DFT results

Compound  Symmetry  System  Functional  Remark  Result
monoclinic HfO2  P21/c  interstitial Ru, net spin 2 μB at charge +4 and 1 μB at charge +3  HISS  an unsure charge correction; such values missed their lab check  emission linewidth at 0 K for electron capture by the +4 charge state 0.54 eV
4H-SiC  -  Re_Si, at a hexagonal (h) Si lattice site, total spin moment 1 μB in the 0 charge state and 0 μB in the -1 charge state  DD-r2SCAN  such values missed their lab check  emission linewidth at 0 K for electron capture by the 0 charge state 0.30 eV; 0 K emission peak width (FWHM) for capture of a VBM hole by the -1 charge state 0.31 eV
alpha-GaN  -  N_Ga, net spin moment: 1 μB for charge +3, 0 μB for charge +2  DD-r2SCAN  such values missed their lab check  emission linewidth at 0 K for electron capture by the +3 charge state 0.43 eV
diamond cubic Si  Fd-3m  B on Si's site next to In on Si's site, net spin 1 μB at charge -1 and 0 μB at charge -2  HISS  the pair isn't bound at some charges; such values missed their lab check  emission linewidth at 0 K for electron capture by the -1 charge state 0.18 eV; 0 K emission peak width (FWHM) for capture of a VBM hole by the -2 charge state 0.15 eV
β-Si₃N₄  #176  Sb_N, N site with Si coordination number 3 and average bond distance 1.74 Å, supercell moment 0 μB for charge -2, 1 μB for charge -3  DD-r2SCAN  it has rearranged away from the named sites; one charge is never the lowest (negative U); such values missed their lab check  0 K emission peak width (FWHM) for capture of a VBM hole by the -3 charge state 0.47 eV
sapphire (Al₂O₃)  -  Cr_Al, net spin moment: 3 μB for charge 0, 4 μB for charge -1  r2SCAN meta-GGA  such values missed their lab check  0 K emission peak width (FWHM) for capture of a VBM hole by the -1 charge state 0.76 eV